Computed values

MnFePd₆ (Fm-3m, cubic), neutral Fe vacancy, 32-atom simulation cell; rVV10; density of states within about 0.4 eV of the Fermi level 0.900 states/eV per atom; spin polarisation near the Fermi level -22.94 %; net spin moment of the cell 33 μB; largest spin moment on one atom 3.922 μB
cubic titanium carbide, Ti-site Sc, substitution level 1/16; revTPSS; density of states within about 0.4 eV of the Fermi level 0.164 states/eV per atom
orthorhombic PtSi (Pnma), Ge substituting for Si, 12.5% Ge; r²SCAN; density of states within about 0.4 eV of the Fermi level 0.232 states/eV per atom
Sn2CGe (P-4m2), N substituting for C, 25% N; GGA-PBE; density of states within about 0.4 eV of the Fermi level 0.238 states/eV per atom
Ta₂SiGe (Imm2, orthorhombic), Si-site Bi, substitution level 1/8; rev-vdW-DF2; density of states within about 0.4 eV of the Fermi level 0.446 states/eV per atom
B2 NiGa (Pm-3m), neutral Ga vacancy, 32-atom cell; GGA-PBE; density of states within about 0.4 eV of the Fermi level 0.514 states/eV per atom
Hf5ZrN6 (P31m), neutral Hf vacancy (site 2 of 2), 36-atom cell; r²SCAN; density of states within about 0.4 eV of the Fermi level 0.241 states/eV per atom
Pt₂SSe₃ (P3m1, trigonal), neutral Se vacancy (site 1 of 3), 24-atom simulation cell; PBE+D3(BJ); density of states within about 0.4 eV of the Fermi level 0.307 states/eV per atom
SnGe₅Si₂ (P3m1, trigonal), neutral Si antisite on the Ge site (site 5 of 5), 32-atom simulation cell; GGA-PBEsol; density of states within about 0.4 eV of the Fermi level 0.085 states/eV per atom
TiTaRu2 (P4/mmm), Zr substituting for Ti, 1 in 8; r²SCAN; density of states within about 0.4 eV of the Fermi level 0.954 states/eV per atom
palladium(II) selenide (PdSe) (P4₂/m, tetragonal); GGA-PBEsol; density of states within about 0.4 eV of the Fermi level 0.220 states/eV per atom
ZrAlN₂ (P-3m1, trigonal), N-site C, 25% C doping; WC; density of states within about 0.4 eV of the Fermi level 0.216 states/eV per atom